Q: What does LDA give for Mn4Ni3Pd (space group #229) (under 12 GPa pressure)?
A: The N(E) within ~0.4 eV of E_F is 0.916 states/eV per atom and the highest spin magnetic moment among all atomic sites is 2.850 μ_B.

Task: estimate the WC result for In3SbP2 (space group #119).
Answer: softest optical mode frequency at q = 0 (negative if unstable) 40.77 1/cm

Task: estimate the LDA result for GeSc2TiO6 (space group #146) ((0001) in-plane biaxial strain of -1%).
Answer: strain energy E_s 1.968 meV per atom and mean biaxial stress (tension positive) -2.640 GPa

Task: estimate the GGA-PBEsol result for AgCuMn2Sb2 (space group #115).
Answer: average volume per atom 17.6 A^3/atom

Q: What does r²SCAN give for LiAuO (space group #70) (remark: doubtful: it includes the strain energy of another functional's geometry)?
A: The formation energy is -0.99 eV/atom.

Task: estimate the Stillinger-Weber (force field) result for HgCdSe2 (space group P3m1) (at 2 GPa) (remark: without LO-TO splitting).
Answer: top zone-centre optical mode 257 1/cm

Task: estimate the rVV10 result for Ge2InSbTe5 (space group #156) (under uniaxial strain of +1.6% in the [1-100] direction).
Answer: calculated E_gap 0.00 eV

Q: What does MACE-MPA-0 (machine-learned potential) give for VCo2AlO6 (space group #146)?
A: The average volume per atom is 9.7 A^3/atom.